First-principles data

Compound	Space group	Case	Theory	Remark	Result	experimental value
hexagonal Mg2Ni	P6222	+1% biaxial strain in the (11-20) plane	PBEsol	-	density of electronic states g(E) within roughly 0.4 eV on either side of the Fermi level 0.506 states/eV per atom; E_strain 1.456 meV atom⁻¹; average in-plane stress (σ_xx + σ_yy)/2 (tensile > 0) 1.391 GPa	-
VSi	Amm2	-	PBEsol	-	density of electronic states g(E) within roughly 0.4 eV on either side of the Fermi level 0.636 states/eV per atom	-
Ti2NbCN2	Amm2	+0.5% biaxial strain in the (100) plane	r²SCAN+rVV10	-	density of electronic states g(E) within roughly 0.4 eV on either side of the Fermi level 0.371 states/eV per atom	-
Rh₂CuP₂I₂	F-43m	-	LDA	doubtful	density of electronic states g(E) within roughly 0.4 eV on either side of the Fermi level 0.551 states/eV per atom	-
Ti3MoSe4Te4	P3m1	on the lattice of W3MoSe4Te4	rev-vdW-DF2	-	density of electronic states g(E) within roughly 0.4 eV on either side of the Fermi level 0.613 states/eV per atom	-
pyrite-type CoTe₂	-	-	PW91	-	density of electronic states g(E) within roughly 0.4 eV on either side of the Fermi level 0.674 states/eV per atom	-
ordered WGe₀.₆Si₁.₄	Fmm2	under biaxial strain of +2.25% in the (001) plane	PBE	-	density of electronic states g(E) within roughly 0.4 eV on either side of the Fermi level 0.173 states/eV per atom; E_strain 19.49 meV atom⁻¹; average in-plane stress (σ_xx + σ_yy)/2 (tensile > 0) 9.502 GPa	-
WTl₈SSe₆	P3m1	-	LDA	-	density of electronic states g(E) within roughly 0.4 eV on either side of the Fermi level 0.486 states/eV per atom	-
PbSnGeSi	Pmm2	(001) plane strained biaxially by +3%, remaining dimensions unchanged	PBEsol	-	density of electronic states g(E) within roughly 0.4 eV on either side of the Fermi level 0.128 states/eV per atom; E_strain 16.57 meV atom⁻¹; average in-plane stress (σ_xx + σ_yy)/2 (tensile > 0) 2.918 GPa	-
La₅Si₅I₃	C2/m	under biaxial strain of -2% in the (001) plane	PBEsol	-	density of electronic states g(E) within roughly 0.4 eV on either side of the Fermi level 0.376 states/eV per atom; E_strain 5.656 meV atom⁻¹; average in-plane stress (σ_xx + σ_yy)/2 (tensile > 0) -1.641 GPa	-
Ti₃VSi₈	Pmm2	-	r2SCAN	-	density of electronic states g(E) within roughly 0.4 eV on either side of the Fermi level 0.327 states/eV per atom	-
Ta₃Te₄	P6₃/m	-	PBEsol	-	density of electronic states g(E) within roughly 0.4 eV on either side of the Fermi level 0.376 states/eV per atom	-
PtFe₂Ru	P4/mmm	under biaxial strain of +1% in the (001) plane	r2SCAN	-	density of electronic states g(E) within roughly 0.4 eV on either side of the Fermi level 0.666 states/eV per atom; largest on-site spin moment 3.122 Bohr magnetons	-
W₃NbS₈	Cm	-2% axial strain in the [010] direction	rev-vdW-DF2	-	density of electronic states g(E) within roughly 0.4 eV on either side of the Fermi level 0.326 states/eV per atom; E_strain 5.207 meV atom⁻¹; uniaxial stress σ (positive in tension) -4.532 GPa	-
NbSeTe	P3m1	-	PBE+D3(BJ)	-	density of electronic states g(E) within roughly 0.4 eV on either side of the Fermi level 0.750 states/eV per atom	-
TaNbN2	P-6	-	r2SCAN	-	density of electronic states g(E) within roughly 0.4 eV on either side of the Fermi level 0.109 states/eV per atom	-
Zr₂CN	C2/m	-2.4% axial strain along [010] at fixed cross-section	revPBE	-	density of electronic states g(E) within roughly 0.4 eV on either side of the Fermi level 0.276 states/eV per atom	-
CoP₃ skutterudite	-	under biaxial strain of +1.5% in the (111) plane	PBEsol	doubtful	density of electronic states g(E) within roughly 0.4 eV on either side of the Fermi level 0.061 states/eV per atom	-
CrLaKO₄	Cmmm	magnetic ordering: ferromagnetic	PBEsol	-	density of electronic states g(E) within roughly 0.4 eV on either side of the Fermi level 0.370 states/eV per atom; spin polarization near E_F 98.05 %; largest on-site spin moment 1.826 Bohr magnetons	-
IrCo₃SiGe	Pm	-	r2SCAN	-	density of electronic states g(E) within roughly 0.4 eV on either side of the Fermi level 0.609 states/eV per atom; spin polarization near E_F -40.99 %; largest on-site spin moment 1.510 Bohr magnetons	-
GaCu₄AsO₈	I-4m2	-	AM05	-	density of electronic states g(E) within roughly 0.4 eV on either side of the Fermi level 0.388 states/eV per atom; spin polarization near E_F -3.77 %; largest on-site spin moment 0.445 Bohr magnetons	-
tetragonal Mn₂Sb	-	under biaxial strain of -0.8% in the (001) plane	LDA	-	density of electronic states g(E) within roughly 0.4 eV on either side of the Fermi level 0.940 states/eV per atom; largest on-site spin moment 3.004 Bohr magnetons	unstrained Mn2Sb (P4/nmm): ordered moment = 2.1 μB (for Mn, site I, neutron diffraction)
MoP	P63/mmc	started as P63/mmc	PBEsol	-	density of electronic states g(E) within roughly 0.4 eV on either side of the Fermi level 0.414 states/eV per atom	-
MoTaN₂	C2/m	-0.8% axial strain in the [010] direction	PBE	-	density of electronic states g(E) within roughly 0.4 eV on either side of the Fermi level 0.382 states/eV per atom; E_strain 0.904 meV atom⁻¹; uniaxial stress σ (positive in tension) -3.419 GPa	-